{"compound": "HfSiO4", "space_group": "I41/amd", "system": "Al on Si's site next to interstitial H, in its lowest form at each charge", "method": "HSE06", "remark": "the supercell may bias an open shell's anisotropy; not checked against measurements", "rate of change of the formation energy with equibiaxial tensile strain in (001), charge +1, Fermi level at the top of the valence band [meV/%]": -75, "dE_f/dε for uniaxial stress ∥ [100] (ε > 0 in tension, q = +1, E_F = E_VBM, min. over orientations) [meV/%]": -37, "strain coefficient of the formation energy (tension positive) for uniaxial loading along [100] with free lateral relaxation, most positive over orientations, charge +1, Fermi level at E_V [meV/%]": -34}
{"compound": "monoclinic hafnium oxide", "space_group": "P2_1/c, no. 14", "system": "(Lu_Hf + Cu_i) complex, lowest-energy configuration for each charge state", "method": "HSE06", "remark": "the supercell may bias an open shell's anisotropy; not checked against measurements", "rate of change of the formation energy with equibiaxial tensile strain in (001), charge +1, Fermi level at the top of the valence band [meV/%]": -216, "dE^f/dε under [100] uniaxial tension, charge state +1, E_F = E_V [meV/%]": -99}